fluorinated monoclinic HfO2(001), with 7.6 bridging F per nm², F atom (bonded to 3 Hf of the surface) of reacted F2 (split into 2 × F (on Hf)), coverage 0.95 per nm² by r2SCAN+rVV10 (remark: one of several forms of this termination; the surface is metastable, as it has a lower form; other products may be lower) -> length of the shortest bond from fluorine to surface hafnium 2.09 angstrom, longest F–Hf bond length to the surface 2.52 angstrom, z coordinate relative to the highest non-hydrogen atom of the slab without adsorbate -1.7 angstrom